{"formula": "Pb4La4Ti7O24", "sg": "P1", "xc": "r2SCANh", "static ε_r": 158.4}
{"formula": "AgCu2TaTe4", "sg": "P-42m", "xc": "r2SCAN meta-GGA", "total magnetic moment per atom [μB/atom]": 0.00}